Simulation summary

formula & symmetry & case & theory & WF [eV] \\
\hline
orthorhombic YFe₄Si & Cmmm & (010)-oriented surface, top layer Fe, then 2 Fe & DFT (r2SCAN) & 4.1 \\